Calculated properties

Na2TlMnCl6 (R3) / r²SCAN+U+rVV10 / shortest Mn–Cl bond length 2.40 Å / shortest Tl–Cl bond length 2.60 Å / shortest Na–Cl bond length 2.63 Å
Sn7Te10 (R-3m) / r²SCAN+rVV10 / shortest Sn–Te bond length 2.96 Å
Cu(NO$_{3}$)$_{2}$ (P$\bar{1}$, no. 2) / r²SCAN+U+rVV10 / shortest N–O bond length 1.22 Å / shortest Cu–O bond length 1.98 Å
NbCo$_{4}$B$_{2}$ (Cmmm, no. 65) / r2SCAN meta-GGA / distance between nearest boron atoms 1.75 Å / shortest Co–B bond length 2.12 Å / shortest Nb–B bond length 2.54 Å
Tl$_{2}$BaMnCl$_{6}$ (P2$_{1}$/c, no. 14) / r²SCAN+U+rVV10 / shortest Mn–Cl bond length 2.54 Å / shortest Ba–Cl bond length 3.02 Å / shortest Tl–Cl bond length 3.09 Å
Ba$_{3}$CrN$_{3}$ (Cmcm, no. 63) / r2SCAN meta-GGA / shortest Cr–N bond length 1.73 Å / shortest Ba–N bond length 2.72 Å
ZnIn2Sn (P4/mmm) / r2SCAN meta-GGA / distance between nearest indium atoms 3.06 Å / shortest Zn–Sn bond length 3.06 Å
KNaGe$_{2}$Br$_{6}$ (C2/c, no. 15) / r²SCAN+rVV10 / shortest Ge–Br bond length 2.50 Å / shortest Na–Br bond length 2.98 Å / shortest K–Br bond length 3.32 Å
Mg$_{5}$Ga$_{5}$Sn (P$\bar{6}$m2, no. 187) / r2SCAN meta-GGA / distance between nearest gallium atoms 2.51 Å / shortest Mg–Ga bond length 2.64 Å / shortest Mg–Sn bond length 2.98 Å
Sr$_{2}$Mg$_{3}$Al (R$\bar{3}$m, no. 166) / r2SCAN meta-GGA / distance between nearest magnesium atoms 3.12 Å / shortest Mg–Al bond length 3.15 Å / shortest Sr–Al bond length 3.66 Å
Zr6PtZn5 (Immm) / r2SCAN meta-GGA / shortest Zr–Zn bond length 2.85 Å / shortest Zr–Pt bond length 2.88 Å
Li2AgPtF8 (Cmmm) / r2SCAN meta-GGA / shortest Pt–F bond length 1.94 Å / shortest Li–F bond length 2.01 Å / shortest Ag–F bond length 2.03 Å
Ti$_{6}$Nb$_{3}$Pd (P2$_{1}$/m, no. 11) / r2SCAN meta-GGA / shortest Ti–Pd bond length 2.72 Å / shortest Ti–Nb bond length 2.74 Å / distance between nearest titanium atoms 2.79 Å
Y$_{2}$Au$_{3}$Al$_{4}$Si (P$\bar{4}$m2, no. 115) / r2SCAN meta-GGA / shortest Au–Al bond length 2.43 Å / shortest Al–Si bond length 2.56 Å / shortest Y–Al bond length 3.22 Å
C$_{20}$H$_{12}$N$_{4}$S$_{4}$ (P$\bar{1}$, no. 2) / r²SCAN+rVV10 / shortest C–H bond length 1.08 Å / shortest C–N bond length 1.33 Å / shortest C–S bond length 1.77 Å
Rb$_{2}$Pb$_{3}$O$_{6}$ (C2/m, no. 12) / r2SCAN meta-GGA / shortest Pb–O bond length 2.22 Å / shortest Rb–O bond length 2.84 Å